Calculated properties

Within SevenNet-0 (machine-learned potential), Ga2HfRu (#63) (remark: doubtful: it relaxed to a cell whose proportions differ from the given one's by over 8%) is found to have an E_f of -0.51 eV atom⁻¹.
Within r2SCAN meta-GGA, Ge2PtTi6 (#189) is found to have an E_f of -0.67 eV atom⁻¹.
Co3Fe2Mn2 (#8) was studied in HSE06 hybrid DFT (remark: doubtful: it includes the strain energy of another functional's geometry), where its E_f equals 0.24 eV atom⁻¹.
Within DFT (PBEsol), HfMgO6Y2 (#148) is found to have an E_f of -3.44 eV atom⁻¹.
Within r2SCAN meta-GGA, MgPdPtGe2 (I-4m2) is found to have an E_f of -0.39 eV atom⁻¹.
AuGe4 (#152) was studied in r2SCAN meta-GGA, where its E_f equals 0.31 eV atom⁻¹.
Within HSE06 hybrid DFT, Cu4LiNi7 (#25) (remark: doubtful: it includes the strain energy of another functional's geometry) is found to have an E_f of 0.01 eV atom⁻¹.
CuO3Ru (#148) was studied in DFT (PBEsol), where its E_f equals -0.80 eV atom⁻¹.
Within DFT (PBE), C2NdNi2 (#70) is found to have an E_f of 0.04 eV atom⁻¹.
Within r2SCAN meta-GGA, CCr2Sc2Si2 (#12) is found to have an E_f of -0.55 eV atom⁻¹.
Al2CuIS3 (#8) was studied in vdW-DF-C09 (remark: doubtful: it includes the strain energy of another functional's geometry), where its E_f equals -0.97 eV atom⁻¹.
Within r2SCAN meta-GGA, Hf4V5 (I4/mmm) is found to have an E_f of 0.14 eV atom⁻¹.